{"formula": "amorphous HfO₂ surface with an OH density of 6.7 nm⁻²", "case": "reaction O-H* + HfCp(NMe2)3 → O-Hf(C5H5)(NMe2)2* + HNMe2 (HfCp(NMe2)3 = (cyclopentadienyl)tris(dimethylamido)hafnium) at a full inhibitor layer of butyltrihydroxysilane (bound by Si(nBu)(OH)3 + OH* → SiC4H11O3* + H2O; 4.2 per nm²), less one molecule per cell,, at a gas pressure of 10 Pa, in a 1.19 nm² simulation cell", "xc": "transition-state theory on optB88-vdW//r2SCAN+rVV10", "remark": "not checked against measurements; a lower path may exist; from a constrained structure, not a true saddle; one patch of a glass that a learned potential made; the final products' energy is unknown; the reference layer relaxed to a lower form; with estimated vibrations", "log10 of the net rate per site in s⁻¹ at 150 °C, for this reaction in the absence of competing ones": -47.5, "log10 of the net rate per site in s⁻¹ at 250 °C, for this reaction in the absence of competing ones": -39.8, "log10 of the net rate per site in s⁻¹ at 350 °C, for this reaction in the absence of competing ones": -34.5}
{"formula": "bare Ru(0001)", "case": "HfCl4 adsorbed on a full inhibitor layer of diethyl sulfide (bound by Et2S → C2H5S* + C2H5*; 2.5 per nm²), 1.57 nm² cell", "xc": "optB88-vdW//r2SCAN+rVV10", "remark": "not checked against measurements; the inhibitors move aside, over an unknown barrier", "non-dissociative adsorption energy (negative if bound) [eV]": -1.57}
{"formula": "amorphous InGaZnO₄ with a low mass density of 5.53 g cm⁻³", "case": "O atom (bonded to 1 In and 2 Ga; 2.86 Å from the defect) at an O vacancy holding one H (charge -1; as H on metal; the missing O was bonded to 1 Ga and 2 Zn; nearest metals Ga at 1.8 Å, Zn at 2.1 Å, Zn at 2.6 Å, In at 2.9 Å and Ga at 3.1 Å)", "xc": "LAK on r2SCAN geometries", "remark": "such values missed their lab check; a learned potential made the glass; the structure isn't a minimum in HSE06; it may ionize in a larger cell; metals trap two of the electrons, and in HSE06 such forms are almost never as stable as charge +1; includes a lasting rearrangement of the glass", "¹⁷O QCC (C_Q) [MHz]": 4.94}
{"formula": "breaking of the Ge-O bond in a cluster model of GeO₂, Ge(OH)₃-OGe(OH)₃, on reaction with HBr in the aqueous phase", "case": "microsolvated by 3 additional H2O, c(preassociated etchant) = 1 mol/L, associative path", "xc": "ωB97M-V/C-PCM//B3LYP-D4", "remark": "this method missed its lab check; in ωB97M-V/SMD it lies below a neighboring minimum, so is no barrier from that side", "free energy of the hydrogen-transfer transition state TS2 with respect to the isolated reactants at 25 °C [kJ mol⁻¹]": 12.1}
{"formula": "ionizing collision of an electron with a free HO₂ molecule producing O₂ + H⁺ + 2e", "case": "parent molecule: hydroperoxyl radical", "xc": "PBE0-D3(BJ)//ωB97X-D3(BJ)", "remark": "not checked against measurements", "thermodynamic threshold energy at 0 K [eV]": 15.56}
{"formula": "OH-terminated amorphous SiO₂ (4.1 OH nm⁻²)", "case": "C atom (in a molecule with no bond to the surface; bonded to 3 H and O) of intact adsorbed Hf(MeCp)2Me(OMe), coverage 0.69 × 10¹⁴ cm⁻²", "xc": "PBEsol ΔSCF on r2SCAN+rVV10 geometries", "remark": "not checked against measurements; one small patch, and a learned potential made the glass; the surface is metastable, as it has a lower form", "core-level C 1s binding-energy shift (relative to C bonded to 3 H and O in gaseous Hf(MeCp)2Me(OMe)) [eV]": 0.08}
{"formula": "O-covered Mo(110) (0.50 ML, threefold sites, 2×1)", "case": "N atom (bonded to C and N, and to Mo of the surface) of intact adsorbed 1,2,4-triazole, coverage 0.89 × 10¹⁴ cm⁻²", "xc": "PBEsol ΔSCF on r2SCAN+rVV10 geometries", "remark": "its lab check passed, but had no case like this", "N 1s XPS peak position on a Fermi-referenced binding-energy scale calibrated with one measured line [eV]": 400.36}
{"formula": "silicon (Si)", "case": "Y_Si center, q = +1, Y relaxed off-site, no electron–phonon scattering, defect density 1e20 cm⁻³", "xc": "r2SCAN + T-matrix and Boltzmann transport", "remark": "this method missed its lab check on dopants that give free carriers; rough, as its electronic state depends on the k-points; sensitive to a small gap between the defect's levels", "lattice thermal conductivity (LTC) at T = 200 K [W/m-K]": 74.5, "lattice thermal conductivity (LTC) at T = 400 K [W/m-K]": 43.9, "lattice thermal conductivity (LTC) at T = 600 K [W/m-K]": 32.7}
{"formula": "amorphous multicomponent oxide with In, Ga and Zn cations in a mole ratio of 4:2:3", "case": "In atom (bonded to 5 O; 2.71 Å from the defect) at interstitial H (charge -1; as a hydroxyl; nearest metals In at 2.6 Å, In at 2.7 Å, In at 3.0 Å, Zn at 3.0 Å and In at 3.2 Å)", "xc": "r2SCAN", "remark": "such values missed their lab check, which had only other elements; a learned potential made the glass; metals trap two of the electrons, and in HSE06 such forms are almost never as stable as charge +1", "indium-115 quadrupolar coupling C_Q [MHz]": 266, "ηQ": 0.23}
{"formula": "magnesium at the coincidence-lattice interface of rhodium (111) with the oxygen-terminated (0001) face of α-quartz SiO₂", "case": "most stable interstitial site, one solute atom per 0.81 nm², matched at 13:4 surface cells, rotated by 13.9°, SiO₂ strained by -1.5% and -1.5%", "xc": "r2SCAN", "remark": "not checked against measurements; an idealized interface, with no sites tried inside the SiO2; an atom of the other material was displaced", "dopant or impurity segregation energy, bulk Rh substitutional site as zero (negative if trapped) [eV]": -2.94}
{"formula": "aqueous cleavage of the Ge-Ge bond of Ge(OGeH3)3-GeH3 (a cluster model of germanium under its native oxide) by water", "case": "neat H₂O, associative path, 3 added explicit H₂O", "xc": "r2SCAN-D4/SMD//B3LYP-D4", "remark": "this method missed its lab check", "Gibbs free energy of the reactant complex relative to the separated reactants at 25 °C [kJ mol⁻¹]": 7.4, "G(first intermediate, adduct) − G(separated reactants) at 25 °C [kJ mol⁻¹]": 74.3, "Gibbs free energy of TS2 (Ge–Ge bond cleavage) relative to the separated reactants at 25 °C [kJ mol⁻¹]": 142.5, "relative free energy of the bond-cleaved second intermediate bearing a new group on its center (25 °C, sum of isolated reactants set to zero) [kJ mol⁻¹]": 125.8, "TS3 Gibbs energy vs. free reactants (2 H transfers, 25 °C) [kJ mol⁻¹]": 120.4, "product-complex free energy at 25 °C, referenced to the free reactants [kJ mol⁻¹]": 9.3}
{"formula": "amorphous SiO₂ containing one OH for every six silicon atoms (simulated as Si₃₆O₇₅H₆)", "case": "one H2O molecule, most stable site in a single supercell, center 2.45 Å from the nearest unperturbed host atom, shortest guest–host distance d(O–H) = 1.73 Å, static", "xc": "r2SCAN+rVV10", "remark": "the glass is a bond-switching model", "7th highest harmonic frequency from the guest-only partial Hessian [cm⁻¹]": 190, "8th highest harmonic frequency from the guest-only partial Hessian [cm⁻¹]": 150, "9th highest harmonic frequency from the guest-only partial Hessian [cm⁻¹]": 130}
{"formula": "cation–anion codoped Pca2₁ HfO₂ (La on 3.12% of cation sites, F on 1.56% of anion sites)", "case": "zero stress, one Hf₃₁LaO₆₃F special quasirandom structure (SQS)", "xc": "r2SCAN", "remark": "not checked against measurements", "unit-cell parameter a [Å]": 5.262, "b-axis lattice constant [Å]": 5.055, "cell length c [Å]": 5.083}
{"formula": "OH adsorption on Ni-terminated δ-Ni₂Si(100), axes ordered b < a < c", "xc": "optB88-vdW//rev-vdW-DF2", "remark": "the same calculation in rev-vdW-DF2 missed its lab check", "formation energy relative to H₂O(g) and H₂(g) [eV]": -0.70}
{"formula": "macedonite (PTO)", "case": "Cu_Ti center", "xc": "DD-RSH-CAM", "remark": "this method missed its lab check on levels", "emission FWHM at 300 K for electron capture in charge state -1 [eV]": 0.59}
{"formula": "amorphous multicomponent oxide with In, Ga and Zn cations in a mole ratio of 1:1:2", "case": "In atom (bonded to 5 O; 3.33 Å from the defect) at interstitial H (charge -1; as a hydroxyl; nearest metals In at 2.5 Å, In at 2.6 Å, Zn at 2.6 Å, Zn at 2.8 Å and In at 2.9 Å)", "xc": "r2SCAN", "remark": "not checked against measurements; a learned potential made the glass; metals trap two of the electrons, and in HSE06 such forms are almost never as stable as charge +1; without the cell's charged background, about 0.2 eV higher per unit of positive charge; with the core hole its sign may differ", "In 1s binding energy shift in the initial-state approximation, relative to the In mean in the pristine film [eV]": -0.34, "defect-induced initial-state shift in the In 1s binding energy of the same atom [eV]": 0.00}
{"formula": "titanium–thallium neutral-atom pair in isolation", "case": "lowest electronic state identified", "xc": "scalar-relativistic r2SCAN", "E_HOMO at R = 1.3 Å [eV]": -4.10, "E_HOMO at R = 1.4 Å [eV]": -4.14, "E_HOMO at R = 1.5 Å [eV]": -3.70, "E_HOMO at R = 1.6 Å [eV]": -3.29, "E_HOMO at R = 1.8 Å [eV]": -3.47, "E_HOMO at R = 2 Å [eV]": -3.66}
{"formula": "aqueous [La(HO2)3(H2O)3]", "case": "roughly tricapped trigonal prismatic, singlet, ligand bound by 3 O and 3 OH, protonated at coordinated O ×3; ligand, in any protonation state: peroxide", "xc": "B3LYP-D4/C-PCM with no outer waters", "harmonic wavenumber of the highest-frequency mode [cm⁻¹]": 3840}
{"formula": "polar orthorhombic (Pca21) HfO₂ with Y on 12.5% of the cation sites and Ta on 12.5% of the cation sites", "case": "zero stress, one Hf₂₄Y₄Ta₄O₆₄ SQS supercell, coherent switching, oxygen moving across the cation planes, Pbcm pathway", "xc": "LDA", "remark": "the same calculation in r2SCAN+rVV10 missed its lab check; real films switch at far lower fields", "forward intrinsic coercive field (maximum-slope estimate from the switching path) [MV/cm]": 18.3, "backward-switching intrinsic Ec, from the steepest gradient of the energy–polarization path [MV/cm]": 19.4}
{"formula": "gas-phase dissociation SeH(NHMe) → SeH + NHMe", "xc": "B2GP-PLYP-D3(BJ)//ωB97X-D3(BJ)", "remark": "not checked against measurements", "bond strength (BDE, 0 K) [eV]": 2.15}
{"formula": "ordered Hf₀.₅Zr₀.₅O₂", "sg": "No. 7", "case": "La_Zr center, polar orthorhombic phase, Hf and Zr in alternate (001) planes, charge 0, spin 1/2, about C1 symmetry, nucleus: O with 1 Hf at 2.08 Å, 1 O at 2.08 Å, 1 Zr at 2.12 Å and 1 La at 2.32 Å, with the most spin", "xc": "HSE06", "remark": "a lower, rearranged state exists", "atomic p spin population ρp (PAW sphere) [electrons]": 0.459}
{"formula": "amorphous multicomponent oxide with In, Ga and Zn cations in a mole ratio of 2:1:1", "case": "random atom, defectless", "xc": "HSE06 ΔSCF on r2SCAN geometries", "remark": "not checked against measurements; a learned potential made the glass", "ΔEB(In 3d) relative to the In average in the defect-free film (mean of 14 sites) [eV]": 0.01, "lowest In 3d core-level shift among 14 sites, relative to the mean In 3d binding energy of the defect-free film [eV]": -0.38, "In 3d core-level binding energy shift relative to the In average in the defect-free film (maximum over 14 sites) [eV]": 0.75, "1σ of the In 3d CLS (N = 14 sites) [eV]": 0.29, "mean In 3d binding energy of the 6 sites bound to 5 O minus that of all In atoms in the defect-free film [eV]": 0.12, "mean In 3d binding energy of the 8 sites bound to 6 O minus that of all In atoms in the defect-free film [eV]": -0.08}
{"formula": "4H-silicon carbide", "case": "Taᵢ center, spin-polarized, total moment 1 μB at charge state +2 and 0 μB at charge state +1", "xc": "HSE06", "remark": "such barriers missed their lab check, and real ones can be far lower", "ΔEb for h⁺ capture (Marcus), initial charge state +1 [eV]": 1.42}
{"formula": "MeSH adsorbed on fluorinated α-Al2O3(0001), with 15.3 bridging F per nm²", "case": "molecular adsorption, coverage 0.73 nm⁻²", "xc": "r2SCAN+rVV10", "total Bader charge summed over the adsorbate atoms, net of nuclear charge [e]": 0.03, "change in vacuum level on adsorption [eV]": -0.03}